Calculations on glassy Si0.79Ti0.16Mg0.05O1.95 with r2SCAN with HSE06's shift (remark: a learned potential made the glass) yield a theoretical Tauc band gap of 5.01 eV and an index of refraction at 633 nm of 1.547.